crystal	symmetry	method	a [Å]	length of lattice vector c [Å]	ρ_calc [g/cm³]	avg. NN distance r_NN [Å]	smallest separation between two non-hydrogen atoms [Å]
ordered Si0.5Ge0.5	R-3m	DFT-PBE	3.971	19.42	3.785	2.397	2.363